First-principles data

We ran PBEsol ΔSCF on r²SCAN+rVV10 geometries on a C atom (bonded to O and Ru; one of 3 alike) of intact adsorbed tricarbonyl(2,3-dimethylbutadiene)ruthenium on OH-terminated m-HfO2(-111) (terminal OH: 2.3 nm⁻², bridging OH: 2.3 nm⁻²) (coverage 0.76 per nm²) (remark: not checked against measurements; less sure, as electrons probably drifted into a level that the hole pulls down) and found that its core-level C 1s binding-energy shift (relative to C bonded to O and Ru in gaseous Ru(dmbd)(CO)3) is -0.10 eV.
We ran PBEsol ΔSCF on r²SCAN+rVV10 geometries on a C atom (in C3H9Si; bonded to 3 H and Si, and to Ru of the surface; one of 2 alike) of reacted SiHMe3 (split into C3H9Si (on Ru) and H (on Ru)) on bare Ru(0001) (coverage 0.99 per nm²) (remark: not checked against measurements; other products may be lower) and found that its core-level C 1s binding-energy shift (relative to C bonded to 3 H and Si in gaseous SiHMe3, after adding the adsorbate-free surface's work function) is -1.16 eV.
We ran HSE06 ΔSCF on r²SCAN+rVV10 geometries on a C atom (in CO2; bonded to 2 O, and to O of the surface) of reacted CO2 (turned into CHO3 (with OH from the slab, on In and Zn)) on amorphous InGaZnO4 with 6.9 OH groups/nm² (coverage 0.86 per nm²) (remark: not checked against measurements; one small patch, and a learned potential made the glass; the surface is metastable, as it has a lower form; other products may be lower; less sure, as electrons probably drifted into a level that the hole pulls down) and found that its carbon 1s core-electron binding energy shift (ΔCEBE) from C bonded to 2 O in gaseous CO2 is -2.64 eV.
When a C atom (in C10H10Co2O4; bonded to O and Co, and to Ir of the surface) of reacted dicobalt hexacarbonyl tert-butylacetylene (split into C10H10Co2O4 (on Ir), CO (on Ir and O) and CO2 (with O from the slab, with no bond to the surface)) on (111) surface of iridium with 25% of its fcc hollows occupied by oxygen in a 2×2 superstructure (coverage 0.98 per nm²) is calculated with PBEsol ΔSCF on r²SCAN+rVV10 geometries (remark: not checked against measurements; other products may be lower), the core-level C 1s binding-energy shift (relative to C bonded to O and Co in gaseous CCTBA, after adding the adsorbate-free surface's work function) is -1.70 eV.
We ran HSE06 ΔSCF on r²SCAN+rVV10 geometries on a C atom (in a molecule with no bond to the surface; bonded to 3 H and C; one of 2 alike) of intact adsorbed 3-hexyne on amorphous SiO2 with 4.1 OH groups/nm² (coverage 0.69 per nm²) (remark: not checked against measurements; one small patch, and a learned potential made the glass; the surface is metastable, as it has a lower form) and found that its core-level C 1s binding-energy shift (relative to C bonded to 3 H and C in gaseous hexyne) is -0.32 eV.
When a C atom (bonded to 4 Si at 1.85 to 1.89 Å; 0.7 Å into the 4H-SiC from the interface at the C face (000-1) of 4H-SiC) in a stack of SiO2 on the polar planes of SiC (4H polytype, model 2) is calculated with PBEsol ΔSCF on HSE06 geometries (remark: atoms' shifts narrowly missed their lab check; one small model of the interface), the C 1s core-level shift with respect to the mean binding energy in the 4H-SiC interior is 0.31 eV, the initial-state C 1s binding-energy shift, referenced to the average in the 4H-SiC interior is 0.08 eV and the final-state contribution to the C 1s core-level shift relative to the mean line inside the 4H-SiC is 0.23 eV.
When a C atom (in C6H10; bonded to 3 H and C; one of 2 alike) of reacted 3-hexyne (turned into C6H10Cl (with Cl from the slab, on Si)) on Si(100)-(2×1) with the dangling bond of every dimer atom saturated by one Cl (coverage 0.85 per nm²) is calculated with PBEsol ΔSCF on r²SCAN+rVV10 geometries (remark: not checked against measurements; other products may be lower), the core-level C 1s binding-energy shift (relative to C bonded to 3 H and C in gaseous hexyne) is -0.78 eV.
When a C atom (bonded to 3 H and O) of intact adsorbed SiMe3(OMe) on bare (100) face of TiN (coverage 0.86 per nm²) is calculated with RPBE ΔSCF on r²SCAN+rVV10 geometries (remark: not checked against measurements; the hole is probably overscreened in this small cell), the core-level C 1s binding-energy shift (relative to C bonded to 3 H and O in gaseous SiMe3(OMe), after adding the adsorbate-free surface's work function) is -1.80 eV.